Computed values

According to r²SCAN on PBEsol geometries, random substitution of aluminum by sulfur in Al [Fm-3m] (12.0 for every 100 atomic sites of the perfect crystal) (remark: the lattice partly rebuilt itself on relaxing; a cell changed shape, which a film might not allow) has an approximate Al share of the projected DOS at the Fermi level of 85 % and an approximate S share of the projected DOS at the Fermi level of 15 %.
At the r²SCAN on PBEsol geometries level, randomly placed Zr atoms on Ru sites in Ru [P63/mmc] (6.2 per 100 lattice sites) shows an approximate Ru share of the projected DOS at the Fermi level of 97 % and an approximate Zr share of the projected DOS at the Fermi level of 3 %.
At the GGA-PBEsol level, random substitution of silicon by cobalt in Co1 Si2 [Fm-3m] (5.8 per 100 lattice sites, i.e. 9% of the Si sublattice, ferromagnetic initialization) shows an approximate Co share of the projected DOS at the Fermi level of 87 % and an approximate Si share of the projected DOS at the Fermi level of 13 %.
According to r²SCAN on PBEsol geometries, random substitution of nickel by tungsten in Ni1 Si2 [Fm-3m] (c = 2.9/100 per lattice site, or 9% relative to Ni sites only) has an approximate Ni share of the projected DOS at the Fermi level of 57 %, an approximate Si share of the projected DOS at the Fermi level of 32 % and an approximate W share of the projected DOS at the Fermi level of 11 %.